We ran rVV10 on YTiBr6 (R3) (remark: doubtful: the cell and its end members may not have kept one structure) and found that its energy of mixing from YBr3 and TiBr3 in the R-3 structure is 23.84 meV/atom.